ZrCuSi2 (100) surface (space group P4/nmm), 5.5 Å film by r2SCAN -> E_vac − EF 4.28 eV
Ta8W (100) surface (space group I4/mmm), 14.7 Å film by PBEsol -> E_vac − EF 3.93 eV
Pt4Ag (001) surface (space group C2/m), 12.0 Å film by PBEsol -> E_vac − EF 5.76 eV
MoPtNi2 (100) surface (space group I4/mmm), 7.5 Å film by mBEEF -> E_vac − EF 5.01 eV
Mg4PtCu (100) surface (space group I422), 12.8 Å film by HSE06 -> E_vac − EF 3.39 eV
Ag5Al, film, in (11-20) orientation,, about 9 Å thick ({110} on the underlying cubic axes), with Pd for the outermost Ag by r2SCAN -> E_vac − EF 4.61 eV
W4Mo5 (110) surface (space group I4/mmm), 13.3 Å film by PBEsol -> E_vac − EF 4.76 eV
SrMgAg, film, in (100) orientation,, about 8 Å thick (on the ordered crystal's own axes) by HSE06 -> E_vac − EF 3.27 eV
rock-salt thorium(IV) carbide (001) surface, 7.9 Å film by HSE06 -> E_vac − EF 3.02 eV
Y2Rh2Zn (010) surface (space group C2/c), 5.3 Å film by HSE06 -> E_vac − EF 3.13 eV
La4As2TeS (110) surface (space group Imma), 9.2 Å film by HSE06 (remark: doubtful) -> E_vac − EF 2.74 eV
LaPd4In2, film, in (101) orientation,, about 9 Å thick (on the ordered crystal's own axes), with Sn for the outermost In by N12 -> E_vac − EF 4.10 eV